First-principles data

Nb4Si4BiSb3 (I4mm) by PET-OMat-S (machine-learned potential) -> polycrystalline shear modulus in the Voigt-Reuss-Hill approximation 83.69 GPa, E_VRH 205.2 GPa, largest normal-mode wavenumber at the simulation cell's Brillouin-zone center 365.9 cm^-1, mixing energy relative to NbSiSb and NbSiBi in the P4/nmm structure 7.176 meV atom⁻¹, Poisson's ratio (Hill) 0.226, speed of sound (longitudinal, polycrystalline) 5.523 km/s
hafnium zirconium tungsten phosphide Hf3Zr13W2P18 (C2), distant pair by vdW-DF3-opt2 -> near-Fermi-level density of states (DOS, window half-width ≈ 0.4 eV) 0.554 states/eV per atom
tantalum tungsten aluminum carbide Ta5WAl2C4 (P-3m1) by r²SCAN -> a-axis lattice constant 3.081 Å, unit cell dimension c 19.13 Å
Ca4YSe5 (I4/mmm) by rev-vdW-DF2 -> near-Fermi-level density of states (DOS, window half-width ≈ 0.2 eV) 0.162 states/eV per atom
barium tantalum arsenide Ba2TaAs3 (Cmcm), (100) facet, d_slab = 12.8 Å by GGA-PBEsol -> surface formation energy 0.59 J/m^2
IrCuAl2 intermetallic (Fm-3m), neutral Cu-on-Al antisite defect, 32-atom cell, μi = μi(pure element) by optB88-vdW (remark: doubtful: it includes the strain energy of another functional's geometry) -> energy of formation 0.75 eV
scheelite-type sodium perrhenate, (001) facet, d_slab = 11.5 Å by LDA -> electron affinity (EA) 4.87 eV
AlB2-type zirconium diboride, Ga dopant on a B site, 1 out of 16 by GGA-PBEsol -> near-Fermi-level density of states (DOS, window half-width ≈ 0.4 eV) 0.109 states/eV per atom